Calculated properties

Within r2SCAN on r2SCAN+rVV10 geometries, an F atom (in F4Mo; bonded to Mo, and to Si of the surface) of reacted MoF6 (split into F3Mo (on N) and 3 × F (on Si)) on beta-Si$_3$N$_4$ (0001) (clean surface) (coverage 0.67 per nm²) (remark: the surface is metastable, as it has a lower form; other products may be lower) is found to have a Q$_{Bader}$ of F (ground state) of -0.84 e, a Bader charge of F with the core hole (hole charge included) of -0.06 e and a Bader electrons gained by the adsorbate upon core-hole creation (overestimates the charge transfer) of 0.28. Within PBEsol, Pca2₁ HfO$_2$ with 6.25% La on cation sites, compensated by vacancies on 1.56% of O sites (clamped to the polar phase's (111) plane at +3% biaxial strain, in its own lowest orientation, one quasi-random Hf30La2O63 cell) (remark: not checked against measurements) is found to have a shortest axis of the pseudocubic unit cell of 5.115 Å, an intermediate pseudo-cubic cell parameter of 5.129 Å and a longest cell edge in the pseudocubic setting of 5.326 Å. Within HSE06, a silicon vacancy close to the Si(111)/SiO$_2$ interface (0.7 Å into the Si from interface 2, at a site bonded to 1 O + 3 Si, Fermi level at the VBM of Si, against Si) (remark: one site in one model; a nearby site is lower; a lower state of another sort isn't counted; the defect moves or rebonds away from this site; not checked against measurements) is found to have an E^f (q = +2) of 4.28 eV. N replacing O adjacent to N replacing O in zircon (O$_4$SiZr) (charge -1, spin 1/2, about C1 symmetry, nucleus: O with 1 Si at 1.63 Å and 2 Zr at 2.13 to 2.26 Å, 2.81 Å from the atom with the most spin) was studied in r2SCAN on HSE06 geometries (remark: this charge is never the stable one), where its spin-up minus spin-down electron count in the atom's Voronoi cell equals 0.016 electrons. Within DD-PBE0 on HSE06 geometries, Sc on Mg's site next to Ti on Mg's site in MgO (Fm-3m) (charge +1, spin 1, about C2v symmetry, nucleus: O with 5 Mg at 2.08 to 2.12 Å and 1 Ti at 2.16 Å, 2.16 Å from the atom with the most spin, mean of 2 alike) (remark: the sign means little, as η is near 1) is found to have a C$_Q$(¹⁷O) of 0.31 MHz. Within r2SCAN, an As-site vacancy adjacent to Si replacing As in zinc-blende AsGa (net spin 0 μB at charge 0 and 1 μB at charge -1) (remark: one charge is never the lowest (negative U); such values missed their lab check) is found to have a spectral width of the emission at T = 0 K (h⁺ capture, initial q = -1) of 0.12 eV. Within rev-vdW-DF2, the band of the antisymmetric deformation of CH3 bonded to C (mixed with the scissor of CH2 bonded to C and N; antisymmetric deformation of CH3 bonded to N; 8 modes per cell) at the reacting site after the step Si-H* + Hf(NEtMe)4 → Si-Hf(NEtMe)3* + HNEtMe on (2×1)-reconstructed Si$_{0.5}$Ge$_{0.5}$(100) surface with each dimer atom capped by a single H (1.2 nm² cell) (remark: not checked against measurements; one random arrangement of the alloy; the product may have lower forms) is found to have an out-of-plane IR intensity per cell of 10 km/mol. atomic I adsorbate on Si-terminated NbSi$_2$(10$\bar{1}$2) with a preadsorbed Si density of 9.8 per nm² (1.53 nm² cell) was studied in rev-vdW-DF2, where its nearest-neighbour I_ads–Si_surf distance equals 2.53 Å. Within transition-state theory on r2SCAN+rVV10, the reaction ZnEt2 → ZnEt* + Et* (dissociative adsorption) on bare HfO$_2$($\bar{1}$11) (monoclinic) (1.31 nm² cell) (remark: this method missed its lab check on barriers; a higher saddle may lie on the way; a lower path may exist) is found to have a common logarithm of the rate coefficient in s⁻¹ for reaction from the adsorbed state at T = 100 °C of 2.5, a common logarithm of the rate coefficient in s⁻¹ for reaction from the adsorbed state at T = 200 °C of 4.6, a common logarithm of the rate coefficient in s⁻¹ for reaction from the adsorbed state at T = 300 °C of 6.0 and a common logarithm of the rate coefficient in s⁻¹ for reaction from the adsorbed state at T = 400 °C of 6.9. Within r2SCAN, a Sb substitutional adjacent to a S substitutional in c-Si (net spin 0 μB at charge +1 and 1 μB at charge 0) (remark: it has rearranged away from the named sites; depends on the cell's size; such energies were too low in their lab check) is found to have a Franck-Condon photoionization energy for electron release from charge 0 of 0.08 eV, a vertical photoluminescence energy for hole capture at charge 0 of 0.69 eV and a vertical optical ionization energy, hole to the valence band, initial charge state +1 of 0.74 eV. A Zn atom (bonded to 4 O; 3.37 Å from the defect) at an O vacancy (charge +2; the missing O was bonded to 4 In; nearest metals In at 2.3 Å, In at 2.4 Å, In at 2.5 Å, In at 2.8 Å and Zn at 3.4 Å) in amorphous In-Zn-O with In:Zn = 2:1 was studied in r2SCAN (remark: not checked against measurements; a learned potential made the glass; without the cell's charged background, about 0.2 eV higher per unit of positive charge; with the core hole its sign may differ), where its ΔE$_B$(Zn 1s, initial state) with respect to the pristine-film Zn average equals 0.02 eV and its Zn 1s binding energy shift in the initial-state approximation, relative to the same atom without the defect equals 0.17 eV. Within one-shot HSE06 on r2SCAN+rVV10 orbitals and geometries, a substrate-free cubic CeO$_2$ film (Fm-3m fluorite phase, (100) orientation, 6 cation layers) (with 1 × (O replaced by 2 Cl) on each face per 29 Å² cell) (remark: not checked against measurements; one-shot gaps come out too wide in this compound; the k-mesh can miss a band edge) is found to have an electron affinity from the bulk CBM, averaged over both surfaces of 5.13 eV. Within PBEsol on HSE06 geometries, a S substitutional adjacent to a B substitutional in Ge-I (at the measured lattice, charge 0, spin 1/2, about Cs symmetry, nucleus: Ge with 4 Ge at 2.44 to 2.45 Å, 3.94 Å from the atom with the most spin, mean of 2 alike) is found to have a spin-up minus spin-down electron count in the atom's Voronoi cell of 0.020 electrons. Within HSE06, Al replacing Sn in rutile O$_2$Sn (net spin 2 μB at charge +1 and 1 μB at charge 0) is found to have a charge-state transition level (+1/0) referenced to the VBM of 0.29 eV and a charge-state transition level (+1/0) under the CBM of 2.57 eV. Within rev-vdW-DF2, CH$_3$N(ads) → CH$_2$N(ads) + H(ads) on Al-terminated Ni$_2$Al$_3$(10$\bar{1}$1) (remark: not checked against measurements) is found to have a reaction energy for separately adsorbed reactants and products of 0.03 eV. Within r2SCAN, an extra Ir atom in hydrogenated amorphous silicon carbide (SiC:H) with 42% H (charge 0, mean over cells' lowest sites) (remark: not checked against measurements; the glass is a bond-switching model; charge or spin leaves the guest in some cells) is found to have a formation energy in the Ir-rich limit (bulk Ir reference) of 0.72 eV and a solution energy relative to a free Ir atom of -6.38 eV. Within r2SCAN, Se on P's site in zinc-blende InP (F-43m) (charge +1) is found to have a mean Bader charge on 4 In atoms at 2.7 Å from the defect centre of 0.85 e and a mean Bader charge on 11 P atoms at 4.2 Å from the defect centre of -0.82 e. An O atom (bonded to 3 Zn; to 1 Ga and 3 Zn without the defect; 2.64 Å from the defect) at interstitial H (charge -1; as a hydroxyl; nearest metals Zn at 2.4 Å, Ga at 2.4 Å, In at 2.6 Å, In at 2.8 Å and Zn at 3.0 Å) in amorphous multicomponent oxide with In, Ga and Zn cations in a mole ratio of 2:1:3 was studied in LAK on r2SCAN geometries (remark: such values missed their lab check; a learned potential made the glass; metals trap two of the electrons, and in HSE06 such forms are almost never as stable as charge +1), where its ¹⁷O quadrupolar coupling constant C_Q equals 5.51 MHz. Within PBEsol ΔSCF on r2SCAN+rVV10 geometries, a surface Si atom (bonded to 4 O, and to C of the adsorbate; 1.4 Å below the adsorbate-free surface's top heavy atom) beside intact adsorbed MgCp2 on dried amorphous SiO2, with strained, exposed Si and 1.4 free OH per nm² (coverage 0.69 per nm²) (remark: its lab check passed, but had no case like this; one small patch, and a learned potential made the glass; the surface is metastable, as it has a lower form; partly dissociated, with a bond stretched by over 18%; at best metastable, as a reacted form is lower) is found to have a Si 2p3/2 BE (vs. E$_{vac}$ of the adsorbate-free surface, one-point calibration to experiment) of 108.55 eV and a Si 2p3/2 chemical shift referenced to the substrate's own Si 2p3/2 line of -0.02 eV. Within r2SCAN, an O atom (bonded to 1 In and 3 Zn; 3.47 Å from the defect) at an O vacancy (charge +2; the missing O was bonded to 1 Ga and 3 Zn; nearest metals Zn at 2.3 Å, Zn at 2.5 Å, Zn at 2.6 Å, Ga at 2.8 Å and Zn at 3.2 Å) in amorphous multicomponent oxide with In, Ga and Zn cations in a mole ratio of 1:3:6 (remark: not checked against measurements; a learned potential made the glass; includes a lasting rearrangement of the glass; without the cell's charged background, about 0.2 eV higher per unit of positive charge; with the core hole its sign may differ) is found to have a ΔE$_B$(O 1s, initial state) with respect to the pristine-film O average of 0.90 eV and an O 1s binding energy shift in the initial-state approximation, relative to the same atom without the defect of 0.18 eV. Within r2SCAN, an O interstitial adjacent to Sn replacing In in cubic In$_2$O$_3$ (charge +1, C1 symmetry, atom: the defect's O, with 1 O, 1 Sn and 1 In as neighbours) is found to have a maximum eigenvalue of the atom's 3×3 on-site Hessian block (all other atoms frozen) of 30.3 eV/Å², an intermediate principal value of the onsite force-constant tensor Φ$_{ii}$ (all other atoms clamped) of 16.4 eV/Å² and a self-force constant along the softest principal axis with the rest of the lattice frozen of 2.54 eV/Å². Within ωB97M-V/SMD//B3LYP-D4, Zr-O bond breaking by H2O in the water-solvated Zr(OH)$_3$-OZr(OH)$_3$ cluster model of ZrO$_2$ (2 further explicit waters, in pure water, hydrolysis) (remark: this method missed its lab check; rough, as its top isn't a saddle; the metal has fewer neighbors than in many solids, so may react far more easily than its film; the metal may hold too few waters; ωB97M-V's barriers on metals are below measured ones; forms with a further bridge, which can be much lower, were left out) is found to have an activation free energy at 25 °C (largest rise from the reactants or any earlier minimum) of 50.7 kJ mol⁻¹ and a log10 of the Eyring rate constant per bond (s⁻¹) in pure water at 25 °C of 3.9. gaseous SiCpMe3 (name: (cyclopentadienyl)trimethylsilane) was studied in G0W0@ωB97X-D3(BJ)//ωB97X-D3(BJ), where its binding energy of occupied level 7 counted down from the HOMO, degenerate levels counted once equals 13.8 eV, its binding energy of occupied level 8 counted down from the HOMO, degenerate levels counted once equals 13.9 eV, its binding energy of occupied level 9 counted down from the HOMO, degenerate levels counted once equals 14.3 eV, its binding energy of occupied level 10 counted down from the HOMO, degenerate levels counted once equals 14.6 eV, its binding energy of occupied level 11 counted down from the HOMO, degenerate levels counted once equals 15.6 eV and its binding energy of occupied level 12 counted down from the HOMO, degenerate levels counted once equals 17.1 eV. Within HSE06 on r2SCAN geometries, a Ga atom (bonded to 4 O at 1.82 to 1.85 Å) in amorphous Ga-Zn-O with Ga:Zn = 1:2 (defect-free, quenched sample 6) (remark: such values missed their lab check; a learned potential made the glass; the sign means little, as η is near 1) is found to have a nuclear quadrupole coupling constant C_Q of ⁷¹Ga of 11.2 MHz. Within PBEsol ΔSCF on r2SCAN+rVV10 geometries, a C atom (in C5H13InNO; bonded to 2 H, C and In) of the adsorbed product of the step O-InMe(dmp)* + H2O → O-In(OH)(dmp)* + CH4 (earlier: InMe2(dmp) binds at O-H and loses Me as CH4; dmp = 3-dimethylaminopropyl) on hydroxyl-covered wurtzite-type ZnO(0001) bearing 5.6 bridge-bonded OH groups per square nanometer (coverage 0.92 per nm²) (remark: its lab check passed, but had no case like this; the slab has an unscreened polarization field; the slab's own field lowers the top's lines by roughly 0.2 eV against the substrate's; the product may have lower forms) is found to have a C 1s BE (vs. E$_{vac}$ of the adsorbate-free surface, one-point calibration to experiment) of 287.54 eV. An O atom (of a hydroxyl; neighbours In at 2.17 Å (which has 5 O), In at 2.37 Å (6 O), In at 2.55 Å (6 O); H at 0.993 Å; 0.99 Å from the defect) at interstitial H (charge +1; as a hydroxyl; nearest metals In at 2.4 Å, Zn at 2.6 Å, In at 2.6 Å, In at 2.9 Å and Ga at 3.0 Å) in amorphous multicomponent oxide with In, Ga and Zn cations in a mole ratio of 3:1:1 was studied in r2SCAN with a full core hole (remark: such values missed their lab check; a learned potential made the glass), where its O K-edge NEXAFS onset shift referenced to the same atom without the defect equals 1.82 eV and its centre-of-gravity shift of the O K-edge absorption spectrum with respect to the same atom in the defect-free cell equals 1.28 eV. Within r2SCAN ΔSCF on r2SCAN+rVV10 geometries, a Cl atom (in BCl2; bonded to B) of the adsorbed product of the step BCl3 → BCl2* + Cl* on bare Cu(111) (coverage 1.14 per nm²) (remark: its lab check passed, but had no case like this; the product may have lower forms) is found to have a BE(Cl 2p3/2) relative to the Fermi edge with single-line experimental calibration of 199.00 eV. HNMe2 adsorbed on GaN(10-10), with one OH on each top Ga and one H on each top N (coverage 1.01 per nm², intact) was studied in r2SCAN+rVV10, where its smallest H-acceptor separation among surface-donated O-H···N hydrogen bonds equals 1.71 Å. Within DLPNO-CCSD(T)/CBS//B3LYP-D4 plus ωB97M-V/SMD solvation with no outer waters, the complexation equilibrium [Ge(H$_2$O)$_4$]²⁺ + C$_2$O$_4$²⁻ ⇌ [Ge(C$_2$O$_4$)(H$_2$O)] + 3 H$_2$O in water (ligand, in any protonation state: oxalate) (remark: the same calculation in ωB97M-V/SMD missed its lab check; the method's mean absolute error on like measurements is 9.5 log units) is found to have a decadic logarithm of the complexation constant at 25 °C of 31.6. Within r2SCAN ΔSCF, a W atom (bonded to 10 W at 2.59 to 3.18 Å, 1 Si at 2.68 Å and 1 Hf at 3.34 Å; bonded to the added Si; in the electrode's outer plane) at Si on Hf's site (2.0 Å into the monoclinic HfO2(010) from the electrode's outer plane) in a stack of monoclinic HfO2(010) between W(110) electrodes with 5.6 more O per nm² (remark: atoms' shifts narrowly missed their lab check; one small model of the interface; includes a wider rearrangement of the stack) is found to have a W 4f7/2 CEBE (zero at E$_F$, scale calibrated to one measured line) of 30.59 eV and a ΔE$_B$(W 4f) relative to the electrode-interior average without the defect of -0.50 eV. Si–Si hydrolysis of Si(OH)$_3$-SiH$_3$ (silicon cluster model, aqueous, H$_3$PO$_4$-assisted) (3 further explicit waters, etchant at 1 mol/L, associative path) was studied in ωB97M-V/SMD//B3LYP-D4 (remark: this method missed its lab check), where its ΔG(separated reactants → intermediate adduct) at 25 °C equals 66.0 kJ mol⁻¹. Within r2SCAN, Cr interstitial migration in ruthenium silicide (RuSi) (#221) (remark: not checked against measurements) is found to have a dissolution energy of Cr at the rate-limiting saddle point (reference: bulk chromium) of 7.21 eV and an energy of the true interstitial relative to the lowest-energy configuration, in which it occupies a host site of 0.00 eV.